B4C4CaPb [#97], Pb(Ca)⁰ defect, 40-atom cell, from the pure elements
functional: AM05
remark: doubtful: it includes the strain energy of another functional's geometry
ΔE<sub>f</sub>: 3.49 eV

ScInN2 [R-3m], neutral N vacancy, under +1.6% of biaxial strain in the (0001) plane ({111} on the underlying cubic axes), 28-atom cell, from the pure elements
functional: PBEsol
ΔE<sub>f</sub>: 2.80 eV

B20 NiSi [P2<sub>1</sub>3, cubic], neutral interstitial C, 32-atom cell, Si-rich
functional: PBEsol
ΔE<sub>f</sub>: 3.38 eV

Al2O3 [R3m], neutral O vacancy (site 3 of 3), 35-atom cell, Al-rich
functional: PBE
remark: doubtful: it includes the strain energy of another functional's geometry
ΔE<sub>f</sub>: 1.79 eV